First-principles data

an O vacancy near the interface of amorphous Al2O3 on amorphous InGa3Zn2O8, 1.9 Å into the amorphous Al2O3 from interface 1, at a site bonded to 2 Al + 1 Ga
functional: HSE06
remark: one site in one model; one charge is only metastable; this method missed its lab check
thermodynamic transition level ε(+1/0) relative to the valence band maximum of amorphous InGa<sub>3</sub>Zn<sub>2</sub>O<sub>8</sub>: 3.00 eV
separation between the amorphous InGa<sub>3</sub>Zn<sub>2</sub>O<sub>8</sub> conduction-band edge and the +1/0 trap level, E<sub>C</sub> − E<sub>t</sub>: -0.14 eV
thermodynamic transition level ε(+1/0) relative to the valence band maximum of amorphous Al<sub>2</sub>O<sub>3</sub>: 2.71 eV
separation between the amorphous Al<sub>2</sub>O<sub>3</sub> conduction-band edge and the +1/0 trap level, E<sub>C</sub> − E<sub>t</sub>: 2.73 eV